Computed values

* Mo2Re (space group P-3m1, no. 164), spin-orbit: if heavy: Eliashberg theory (on r2SCAN's linear response, with PBEsol's spin-orbit correction) isotropic Eliashberg Tc 13.7 K, r2SCAN superconducting critical temperature from the anisotropic Eliashberg equations with any spin–orbit coupling (SOC) correction applied 14.1 K, dimensionless e-ph coupling constant 1.07, ω_log (r2SCAN, with any SOC correction) 17.5 meV, linear specific heat coefficient γel (r2SCAN, incl. any SOC correction) 11.86 mJ/(mol K²), r2SCAN London penetration depth λL in the clean limit, including any SOC correction 33 nm; vs expt.: Mo2Re (phase not stated): superconducting temperature = 10.8 K
* ScWC2 (space group R-3m): isotropic Eliashberg theory in r2SCAN isotropic Eliashberg Tc 16.7 K